| Formula | Space group | System | Functional | Result |
|---|---|---|---|---|
| VCoNi2Si5 | Imm2 | (100) surface, 5.7 Å film | GGA-PBEsol | surface energy per unit area 2.0 J/m² |
| Ni2Ag2In5Bi | P3m1 | (11-20) surface, 9.0 Å film | HSE | density of states within about 0.2 eV of the Fermi energy 0.354 states/eV per atom |